formula & case & method & remark & force on the HfF group directed back towards the surface at 13.3 fs [eV/Å] & force on the HfF group directed back towards the surface at 28.3 fs [eV/Å] & force on the HfF group directed back towards the surface at 44.8 fs [eV/Å] & force on the HfF group directed back towards the surface at 64.3 fs [eV/Å] & force on the HfF group directed back towards the surface at 82.3 fs [eV/Å] & force on the HfF group directed back towards the surface at 107.8 fs [eV/Å] \\
\hline
amorphous HfO2 with 6.7 OH per nm², then modified (OH replaced by F: 0.8 per nm²) & recoil ejection of HfF from the surface, kick along the outward normal to the group HfF as a whole, which has 6 Hf-O bonds to the surface and whose Hf lies 1.67 Å below the highest atom, 1.19 nm² cell at 0 K, one trajectory after a recoil of 15.4 eV & r2SCAN molecular dynamics & may be off, as the trajectory didn't conserve energy well; the fragment may still share charge with the slab where its flight was stopped; a learned potential made the glass & 5.71 & 5.44 & 4.57 & -1.31 & 6.30 & 3.16 \\